{"formula": "triclinic Bi4InSbTe9", "sg": "P1", "xc": "PBE+D3(BJ)", "lattice parameter along the a axis [angstrom]": 4.351, "unit-cell edge length b [angstrom]": 10.34, "unit-cell edge length c [angstrom]": 11.46}